## gas-phase reaction e + GeCl₂(NH₃) → GeCl(NH₃) + Cl⁺ + 2e
CCSD(T)//ωB97X-D3(BJ) results
remark: not checked against measurements
thermochemical reaction threshold ΔE(0 K): 17.03 eV

## gas-phase dissociative electron attachment e⁻ + HiPr-amd → CH3CHNC(CH3)NHCH(CH3)2 + CH3⁻, parent molecule: N,N'-diisopropylacetamidine
B2GP-PLYP-D3(BJ)//ωB97X-D3(BJ) results
remark: not checked against measurements
thermochemical reaction threshold ΔE(0 K): 3.18 eV

## the gas-phase dissociative electron attachment e⁻ + PMe2(NCO) → PMe2 + NCO⁻
r²SCAN-D4//ωB97X-D3(BJ) results
remark: not checked against measurements
thermochemical reaction threshold ΔE(0 K): 0.35 eV

## gas-phase ion-pair formation e⁻ + GaMe2I → GaMeI⁺ + CH3⁻ + e⁻
PBE0-D3(BJ)//ωB97X-D3(BJ) results
remark: not checked against measurements
thermochemical reaction threshold ΔE(0 K): 9.82 eV

## H-loss channel forming SnHI₂⁻ in DEA to gaseous SnH₂I₂
B2GP-PLYP-D3(BJ)//ωB97X-D3(BJ) results
remark: not checked against measurements
thermochemical reaction threshold ΔE(0 K): -0.53 eV

## dissociative (e,2e) reaction of gas-phase PtO leading to O⁺ and atomic Pt
CCSD(T)//ωB97X-D3(BJ) results
remark: not checked against measurements; some of this molecule's thresholds have a large triples correction; includes a large, rough spin-orbit shift; a ground state's spin is unsure
thermochemical reaction threshold ΔE(0 K): 17.54 eV

## reaction HfF₃Cl(g) + e⁻ → HfF₂Cl⁺(g) + F⁻(g) + e⁻
r²SCAN-D4//ωB97X-D3(BJ) results
remark: not checked against measurements
thermochemical reaction threshold ΔE(0 K): 11.57 eV

## the gas-phase dissociative electron attachment e⁻ + Et2O → OEt⁻ + C2H5, parent molecule: diethyl ether
B2GP-PLYP-D3(BJ)//ωB97X-D3(BJ) results
remark: not checked against measurements
thermochemical reaction threshold ΔE(0 K): 1.90 eV

## the gas-phase dissociative ionization e⁻ + Cu(hfac) → Cu + hfac⁺ (rearranged) + 2 e⁻, hfac: hexafluoroacetylacetonato
ωB97M-V//ωB97X-D3(BJ) results
remark: not checked against measurements
thermochemical reaction threshold ΔE(0 K): 13.75 eV

## gas-phase electron–RuF(CO) collision process yielding the Ru(CO)⁺ fragment ion, a neutral F atom and 2 free electrons
B2GP-PLYP-D3(BJ)//ωB97X-D3(BJ) results
remark: not checked against measurements
thermochemical reaction threshold ΔE(0 K): 11.89 eV

## the gas-phase dissociative electron attachment e⁻ + RuClBr2 → RuBr2 + Cl⁻
ωB97M-V//ωB97X-D3(BJ) results
remark: not checked against measurements
thermochemical reaction threshold ΔE(0 K): -1.20 eV

## the gas-phase dissociative ionization e⁻ + GeH(CF3) → GeH⁺ + CF3 + 2 e⁻
ωB97M-V//ωB97X-D3(BJ) results
remark: not checked against measurements
thermochemical reaction threshold ΔE(0 K): 10.42 eV

## gas-phase dissociative electron attachment e⁻ + GeH3(NMe2) → GeH2(NMe2) + H⁻
ωB97M-V//ωB97X-D3(BJ) results
remark: not checked against measurements
thermochemical reaction threshold ΔE(0 K): 2.57 eV

## gas-phase ion-pair formation e⁻ + GeCl3(Me-amd) → GeCl2(Me-amd)⁺ + Cl⁻ + e⁻, Me-amd: N,N'-dimethylacetamidinato
ωB97M-V//ωB97X-D3(BJ) results
remark: not checked against measurements
thermochemical reaction threshold ΔE(0 K): 5.99 eV

## gas-phase dissociative electron attachment e⁻ + InMe(NiPr2) → In(NiPr2) + CH3⁻
B2GP-PLYP-D3(BJ)//ωB97X-D3(BJ) results
remark: not checked against measurements
thermochemical reaction threshold ΔE(0 K): 0.65 eV

## gas-phase dissociative electron attachment e⁻ + Ti(NH2)(NMe2) → Ti(NH2)⁻ + NMe2
ωB97M-V//ωB97X-D3(BJ) results
remark: not checked against measurements; a structure keeps a stray imaginary mode
thermochemical reaction threshold ΔE(0 K): 2.74 eV

## F-loss channel forming SbF⁻ in DEA to gaseous SbF₂
B2GP-PLYP-D3(BJ)//ωB97X-D3(BJ) results
remark: not checked against measurements
thermochemical reaction threshold ΔE(0 K): 3.25 eV

## gas-phase dissociative electron attachment e⁻ + Co(EtCp) → Co⁻ + EtCp
CCSD(T)//ωB97X-D3(BJ) results
remark: not checked against measurements
thermochemical reaction threshold ΔE(0 K): 2.30 eV

## gas-phase dissociative electron attachment e⁻ + SnCl2(NMe2)2 → SnCl(NMe2)2 + Cl⁻
PBE0-D3(BJ)//ωB97X-D3(BJ) results
remark: not checked against measurements
thermochemical reaction threshold ΔE(0 K): 0.03 eV

## gas-phase dissociative electron attachment e⁻ + AlMeBr → AlBr⁻ + CH3
B2GP-PLYP-D3(BJ)//ωB97X-D3(BJ) results
remark: not checked against measurements
thermochemical reaction threshold ΔE(0 K): 1.22 eV

## dissociative ionization of gaseous CoCl(NH₂) to CoCl⁺ + NH₂ + 2e⁻ by electron impact
PBE0-D3(BJ)//ωB97X-D3(BJ) results
remark: not checked against measurements
thermochemical reaction threshold ΔE(0 K): 11.97 eV

## the gas-phase ion-pair formation e⁻ + IrCl → Ir⁺ + Cl⁻ + e⁻
B2GP-PLYP-D3(BJ)//ωB97X-D3(BJ) results
remark: not checked against measurements; a ground state's spin is unsure
thermochemical reaction threshold ΔE(0 K): 8.76 eV

## gas-phase electron–GeF₂ collision process yielding the GeF⁺ fragment ion, a neutral F atom and 2 free electrons
CCSD(T)//ωB97X-D3(BJ) results
remark: not checked against measurements
thermochemical reaction threshold ΔE(0 K): 13.16 eV

## gas-phase ion-pair formation e⁻ + PhNMe2 → C7H8N⁺ (SMILES C[N]c1ccccc1) + CH3⁻ + e⁻, parent molecule: N,N-dimethylaniline
B2GP-PLYP-D3(BJ)//ωB97X-D3(BJ) results
remark: not checked against measurements
thermochemical reaction threshold ΔE(0 K): 10.52 eV